| Compound | System | Functional | Remark | Result |
|---|---|---|---|---|
| the reaction SiCl* → Cl* + Si* on Si/Ti-terminated Ti5Si3(0001) | - | harmonic transition-state theory on optB88-vdW//rev-vdW-DF2 | the same calculation in rev-vdW-DF2 missed its lab check on barriers; the program warned about an electronic state; the barrier may be too low, as DFT didn't follow the whole path | log10 of the forward rate constant in s⁻¹ (200 °C) 12.1; log10 of the forward rate constant in s⁻¹ (300 °C) 12.2; log10 of the forward rate constant in s⁻¹ (400 °C) 12.2; log10 of the backward rate constant in s⁻¹ (300 °C, per site at unit coverages) 0.3 |
| the reaction CH3CH* → CH3C* + H* on Mo(110) | - | harmonic transition-state theory on optB88-vdW//rev-vdW-DF2 | the same calculation in rev-vdW-DF2 missed its lab check on barriers | log10 of the forward rate constant in s⁻¹ (200 °C) 12.6; log10 of the forward rate constant in s⁻¹ (300 °C) 12.9; log10 of the forward rate constant in s⁻¹ (400 °C) 13.1; log10 of the backward rate constant in s⁻¹ (300 °C, per site at unit coverages) 4.8 |
| reaction Ru(cymene)(chd)* → Ru(cyclo[C(C(CH3)2)CHCHC(CH3)CHCH])(chd)* + H* on Ru(0001) precovered with 10.1 H per nm² | 1.59 nm² cell, chd: 1,3-cyclohexadiene, cymene: p-cymene | harmonic transition-state theory on r2SCAN+rVV10//rev-vdW-DF2 | the same calculation in rev-vdW-DF2 missed its lab check on clean surfaces' barriers; the search may have missed a lower arrangement of the layer; may be too fast, as any rise to the separated fragments isn't counted | log10 of the forward rate constant in s⁻¹ (200 °C) 10.6; log10 of the forward rate constant in s⁻¹ (300 °C) 11.0; log10 of the forward rate constant in s⁻¹ (400 °C) 11.3 |
| conversion of adsorbed CHC(O)CHC(C)O and adsorbed oxygen into adsorbed CC(O)CHC(C)O and adsorbed OH on Rh(211) | - | harmonic transition-state theory on r2SCAN+rVV10//rev-vdW-DF2 | the same calculation in rev-vdW-DF2 missed its lab check on barriers; the slab's lower magnetic state isn't used | log10 of the forward rate constant in s⁻¹ (200 °C, per site at unit coverages) 0.7; log10 of the forward rate constant in s⁻¹ (300 °C, per site at unit coverages) 2.8; log10 of the forward rate constant in s⁻¹ (400 °C, per site at unit coverages) 4.3; log10 of the backward rate constant in s⁻¹ (300 °C, per site at unit coverages) -4.0 |
| elementary step SiBr<sub>3</sub>N(CH<sub>3</sub>)<sub>2</sub>* + * → N(CH<sub>3</sub>)<sub>2</sub>* + SiBr<sub>3</sub>* on tetragonal MoSi<sub>2</sub>(112) with Si termination | - | harmonic transition-state theory on optB88-vdW//rev-vdW-DF2 | the same calculation in rev-vdW-DF2 missed its lab check on barriers; only an estimate, as no saddle converged | log10 of the forward rate constant in s⁻¹ (200 °C) 5.1; log10 of the forward rate constant in s⁻¹ (300 °C) 6.6; log10 of the forward rate constant in s⁻¹ (400 °C) 7.7; log10 of the backward rate constant in s⁻¹ (300 °C, per site at unit coverages) -4.1; log10 of the reaction probability per collision from the gas (300 °C) -3.1 |
| IrO<sub>3</sub>(a) → IrO<sub>2</sub>(a) + O(a) on the Ir(111) facet | - | harmonic transition-state theory on rev-vdW-DF2 | this method missed its lab check on barriers | log10 of the forward rate constant in s⁻¹ (200 °C) 9.6; log10 of the forward rate constant in s⁻¹ (300 °C) 10.1; log10 of the forward rate constant in s⁻¹ (400 °C) 10.5; log10 of the backward rate constant in s⁻¹ (300 °C, per site at unit coverages) 2.6 |
| Ni/Si-terminated NiSi(111): SiCl<sub>2</sub>OC(CH<sub>3</sub>)(CHC(CH<sub>3</sub>)(O))* -> acac* + SiCl<sub>2</sub>* | acac: acetylacetonate | harmonic transition-state theory on optB88-vdW//rev-vdW-DF2 | the same calculation in rev-vdW-DF2 missed its lab check on barriers; the surface itself rearranges | log10 of the forward rate constant in s⁻¹ (200 °C) 3.0; log10 of the forward rate constant in s⁻¹ (300 °C) 5.0; log10 of the forward rate constant in s⁻¹ (400 °C) 6.4 |